DFT results

formula  method  separation work [J m⁻²]  d_min (film–substrate) [angstrom]  interface dipole [eV]
film of CsAuCl3(112) on InP(110)  r2SCAN+rVV10  0.873  2.07  0.0840
P-4m2 CdZnTe2(100) [zincblende (110)] on F-43m GaN(110)  r2SCAN+rVV10  0.989  2.02  0.0595